Crystal; Space group; Functional; Result
Ca2Ag3InGe4; P-4m2; r²SCAN; "Ge 4s PDOS per atom integrated over occupied states 1.6; normalized first moment of the occupied Ge 4s projected density of states about EF -8.45 eV; Ge 4p PDOS per atom integrated over occupied states 3.3; normalized first moment of the occupied Ge 4p projected density of states about EF -2.90 eV"
HfZr2Cu4Si4; Immm; r²SCAN; "electric field gradient (EFG) Vzz at hafnium nuclei 7.23 ×10²¹ V/m²; EFG asymmetry parameter η at the Hf site 0.94; magnitude of the Hf quadrupole coupling constant 589 MHz; highest Hf NQR frequency 114 MHz; electric field gradient (EFG) Vzz at zirconium nuclei 2.16 ×10²¹ V/m²; EFG asymmetry parameter η at the Zr site 0.39"